Simulation summary

Compound & Symmetry & Case & Functional & Remark & E_vac − EF [eV] & measured \\
\hline
Pt1 Ti2 & I4/mmm & (100) facet, 6.3 Å film & rev-vdW-DF2 & - & 3.84 & - \\
Ag1 Au1 Hf1 Zr1 & P4mm & (110) facet, 12.2 Å film & r2SCAN meta-GGA & - & 4.28 & - \\
In1 Sn3 & I4/mmm & (100) facet, 4.7 Å film & HSE06 hybrid DFT & doubtful & 4.47 & - \\
Mo2 Ta1 Ti1 & P4mm & (110) facet, 8.9 Å film & DFT (PBEsol) & - & 4.59 & - \\
Se10 Sn2 Ta1 Ti2 & C2/m & 2D sheet, 1 layer & rVV10 & - & 5.63 & - \\
Hf2 Mo3 Si4 & P2₁/c & (010) facet, 10.0 Å film & HSE06 hybrid DFT & - & 3.70 & - \\
Mo2 Ta1 W1 & Immm & (100) facet, 11.1 Å film & r²SCAN+SOC & - & 4.10 & - \\
Cu5 Ni1 Ru2 & P3m1 & (11-20) facet, 3.9 Å film & r2SCAN meta-GGA & doubtful & 4.34 & - \\
Nb3 Ti1 & Fm-3m & (110) facet, 4.6 Å film & r²SCAN+SOC & - & 4.45 & - \\
Pd2 Pt1 Se3 Te3 & R3 & 2D sheet, 4 layers & r²SCAN+D3(BJ) & doubtful & 4.57 & - \\
C1 Ga1 Mo2 & R3m & (11-20) facet, 6.0 Å film & HSE06 hybrid DFT & - & 3.85 & - \\
HfZrCSi & P4/mmm & (110) surface, 5.0 Å film & MS-B86bl & doubtful & 4.60 & - \\
La1 Si1 Zn3 & I4mm & (100) facet, 4.2 Å film & HSE06 hybrid DFT & - & 3.55 & - \\
Al1 Mg1 Ni2 & Fm-3m & (110) facet, 8.3 Å film & HISS & - & 4.40 & - \\
Ag1 Co2 Ru1 & P3m1 & (11-20) facet, 5.3 Å film & HSE06 hybrid DFT & - & 4.19 & - \\
Ge1 Pt1 Sr1 & P2₁3 & (001) facet, 9.9 Å film & HSE06 hybrid DFT & - & 3.28 & - \\
paramontroseite VO₂ & - & (100) facet, 13.9 Å film & WC & - & 5.60 & VO2 (P21/c): work function = 4.81 eV \\
Ir2 Pt1 & I4/mmm & (100) facet, 6.8 Å film & MS-B86bl & - & 4.91 & - \\
Cd2 Cs1 Na1 Sb2 & P-3m1 & (11-20) facet, 7.3 Å film & DFT (PBEsol) & - & 3.60 & - \\
Cu1 F3 Fr1 & I4/mcm & (100) facet, 13.3 Å film & vdW-DF2 & - & 6.59 & - \\
C1 La3 Sb1 & P6₃/mmc & (10-10) facet, 18.1 Å film & r2SCAN meta-GGA & - & 2.99 & - \\
Zr5Ru & P4/mmm & (110) surface, 6.9 Å film & EV93 & - & 3.34 & - \\
Au1 Pt1 Ti1 & - & (001)-cut slab, about 8 Å thick (on the ordered crystal's own axes), with Cu for the outermost Au & DFT (PBEsol) & - & 4.81 & - \\
Li1 Nb1 Os1 Sn1 & F-43m & (110) facet, 13.4 Å film & HISS & doubtful & 3.93 & - \\
La2 P2 Pt1 Rh1 & P-6m2 & (11-20) facet, 4.1 Å film & HSE06 hybrid DFT & - & 3.54 & - \\
Ge2 Pd1 Y1 & Cmcm & (001) facet, 4.3 Å film & mBEEF & - & 4.43 & - \\
ZrPtSi & P-62m & (10-10) surface, 9.5 Å film & DFT (PBEsol) & - & 4.57 & - \\
Nb2 Ru1 & I4/mmm & (001) facet, 4.8 Å film & DFT (PBEsol) & - & 3.71 & - \\
Al3 Fe1 Rh2 & P4/mmm & (110) facet, 4.1 Å film & PBEsol+SOC & - & 4.70 & - \\
Nb3 Pt2 Ta3 & R32 & (10-10) facet, 10.5 Å film & HSE03 & - & 4.03 & - \\
epsilon-W₂C & - & (11-20) facet, 5.2 Å film & HSE06 hybrid DFT & - & 3.87 & W2C (phase not stated): work function = 4.58 eV (Richardson constant 190 A/cm2K2) \\
CrAl2 & - & (001) film, about 12 Å thick, with In for the outermost Al & DFT (PBEsol) & - & 4.33 & - \\